Computed values

Mg6CuGa2 (P-62m) / optB88-vdW (remark: doubtful: it includes the strain energy of another functional's geometry) / heat of formation -0.14 eV atom⁻¹
tetragonal Cu2YGaS4 (I-4, No. 82) / MACE-MPA-0 (machine-learned potential) / heat of formation -0.87 eV atom⁻¹